Computed values

When CoFePaO6 (#102) is calculated with r²SCAN+U shifted to the HSE06 gap, the n(E ⊥ c) at 589 nm is 3.04 and the refractive index at 589 nm for light polarized along c is 3.45.